Computed values

Crystal	Space group	Method	Absorption of a small sphere in water (400 to 700 nm) [μm²/μm³]	Absorption of a small sphere in water (700 to 1350 nm) [μm²/μm³]
Ca2Au2Ga	C2/m	r2SCAN	28	5.5
CaCu4Al	Cmmm	r2SCAN	33	2.4
Mg2PdAl	P63/mmc	r2SCAN	18	4.5
PtCa2	P-62m	r2SCAN	34	5.3
AlCaGe	P6_3/mmc	r2SCAN	12	2.1
Mg4HfPd5	P4/mmm	r2SCAN	33	3.9
Ni3GeS	Pmc21	r2SCAN	18	5.3
VRhIr	Cmcm	r2SCAN	6.5	2.9
Sn3BaAs3	R-3	r2SCAN+rVV10	6.4	4.5
Pd6Ca2As3	P-62m	r2SCAN	17	5.1
CuSr2Ge2	C2/m	r2SCAN	17	6.7
AgYO	Cmce	r2SCAN	42	7.6
Ta5Nb5W2	C2/m	r2SCAN	13	5.0
Sc5CP2	Pbam	r2SCAN	14	9.1
HfSc2Se4	Cmmm	r2SCAN	10	22
Zn4Cu3Ru	P4/mmm	r2SCAN	18	5.0